Compound; Symmetry; Method; Result
Ag1 Au2 Ca1 Ga2; P-3m1; r²SCAN; "interband ε2 (0.5 eV) 41; interband ε2 (0.75 eV) 17; interband ε2 (1 eV) 18; interband ε2 (1.25 eV) 29; interband ε2 (1.5 eV) 20; interband ε2 (2 eV) 15"
Ca2PdGa5; Cmcm; r²SCAN; "interband ε2 (0.5 eV) 68; interband ε2 (0.75 eV) 58; interband ε2 (1 eV) 43; interband ε2 (1.25 eV) 36; interband ε2 (1.5 eV) 34; interband ε2 (2 eV) 25"
Ge4 Hf2 Pd4 Sc1; Immm; r²SCAN; "interband ε2 (3 eV) 16; interband ε2 (5 eV) 9.0"
Mn1 Rh1 Zr2; P4/mmm; r²SCAN; "interband ε2 (0.5 eV) 42; interband ε2 (0.75 eV) 41; interband ε2 (1 eV) 34; interband ε2 (1.25 eV) 29; interband ε2 (1.5 eV) 24; interband ε2 (2 eV) 18"
Ag2 Pd3 Pt3; C2/m; r²SCAN; "interband ε2 (3 eV) 11; interband ε2 (5 eV) 4.8"
Ni3 Si1; I4/mmm; r²SCAN; "interband ε2 (0.5 eV) 53; interband ε2 (0.75 eV) 41; interband ε2 (1 eV) 38; interband ε2 (1.25 eV) 35; interband ε2 (1.5 eV) 29; interband ε2 (2 eV) 18"
Mg1 Rh1 Y1; P-62m; r²SCAN; "interband ε2 (0.5 eV) 46; interband ε2 (0.75 eV) 47; interband ε2 (1 eV) 45; interband ε2 (1.25 eV) 43; interband ε2 (1.5 eV) 24; interband ε2 (2 eV) 17"
Tb10B2Br15; P-1; r²SCAN+rVV10; "interband ε2 (0.5 eV) 6.5; interband ε2 (0.75 eV) 12; interband ε2 (1 eV) 4.3; interband ε2 (1.25 eV) 4.6; interband ε2 (1.5 eV) 3.5; interband ε2 (2 eV) 4.2"
Ca1 Ni4 P2; R-3m; r²SCAN; "interband ε2 (0.5 eV) 46; interband ε2 (0.75 eV) 28; interband ε2 (1 eV) 23; interband ε2 (1.25 eV) 18; interband ε2 (1.5 eV) 15; interband ε2 (2 eV) 13"
Al1 Au2 Ba1 Ga1; P4/nmm; r²SCAN; "interband ε2 (0.5 eV) 75; interband ε2 (0.75 eV) 52; interband ε2 (1 eV) 40; interband ε2 (1.25 eV) 33; interband ε2 (1.5 eV) 31; interband ε2 (2 eV) 16"
Cu1 Pd6 Ti1; P4/mmm; r²SCAN; "interband ε2 (0.5 eV) 52; interband ε2 (0.75 eV) 55; interband ε2 (1 eV) 42; interband ε2 (1.25 eV) 30; interband ε2 (1.5 eV) 41; interband ε2 (2 eV) 43"
Mg6 Sc1 Y2; P6/mmm; r²SCAN; "interband ε2 (0.5 eV) 54; interband ε2 (0.75 eV) 53; interband ε2 (1 eV) 38; interband ε2 (1.25 eV) 25; interband ε2 (1.5 eV) 17; interband ε2 (2 eV) 14"